1. GeRhSc [P-62m, hexagonal], (11-21) surface plane: the study of adsorption in BEEF-vdW (on RPBE's structures) spread of the adsorption energy of C over BEEF-vdW's ensemble 0.35 eV, spread of the adsorption energy of CH3 over BEEF-vdW's ensemble 0.13 eV, spread of the adsorption energy of C less that of CH3 over BEEF-vdW's ensemble 0.35 eV
2. LiPd6Pb [Fm-3m], (111) surface, slab: large: the study of adsorption in BEEF-vdW (on RPBE's structures) spread of the adsorption energy of C over BEEF-vdW's ensemble 0.41 eV, spread of the adsorption energy of CH3 over BEEF-vdW's ensemble 0.19 eV, spread of the adsorption energy of C less that of CH3 over BEEF-vdW's ensemble 0.39 eV
3. RhTiZn [P-3m1, trigonal], (0001) surface plane: the study of adsorption in BEEF-vdW (on RPBE's structures) spread of the adsorption energy of C over BEEF-vdW's ensemble 0.21 eV, spread of the adsorption energy of CH3 over BEEF-vdW's ensemble 0.35 eV, spread of the adsorption energy of C less that of CH3 over BEEF-vdW's ensemble 0.43 eV
4. AsNiRh [P4/nmm, tetragonal], (111) surface plane: the study of adsorption in BEEF-vdW (on RPBE's structures) spread of the adsorption energy of C over BEEF-vdW's ensemble 0.30 eV, spread of the adsorption energy of CH3 over BEEF-vdW's ensemble 0.15 eV, spread of the adsorption energy of C less that of CH3 over BEEF-vdW's ensemble 0.23 eV